With SevenNet-0 (machine-learned potential), we obtain for CaB₂O₄ (Cccm) a compression modulus of 102 GPa.

Calculations on SbNSe (P2₁/c) with rVV10 (remark: doubtful: the cell may not be fully relaxed) yield a compression modulus of 8 GPa.

With MACE-MPA-0 (machine-learned potential), we obtain for ordered Hg₀.₅Zn₀.₅S₀.₇₅Te₀.₂₅ (P3m1) a compression modulus of 44 GPa.

With GGA-PBEsol, we obtain for Li₂BaAsP (I4mm) a compression modulus of 44 GPa.

Calculations on Sc3Pt2In (P4/mmm) with MACE-MPA-0 (machine-learned potential) yield a compression modulus of 97 GPa.

Calculations on FrScO₂ (I4̄2d) with GGA-PBEsol yield a compression modulus of 51 GPa.

With PET-OMat-S (machine-learned potential), we obtain for ScAlPAs (Cc) a compression modulus of 64 GPa.

With PET-OMat-S (machine-learned potential), we obtain for TaNb3B3C (Cm) a compression modulus of 276 GPa.

With PET-MAD-S 1.6 (machine-learned potential), we obtain for Ti₃MoGa₂ (P4/mmm) a compression modulus of 121 GPa.

With optB86b-vdW, we obtain for LiRh₂Mg (Fm3̄m) a compression modulus of 113 GPa.

Calculations on Ta₃W₆Nb₂Mo (Immm) with PET-OMat-S (machine-learned potential) yield a compression modulus of 242 GPa.

Calculations on Ca2PdAu (Amm2) with GGA-PBEsol yield a compression modulus of 54 GPa.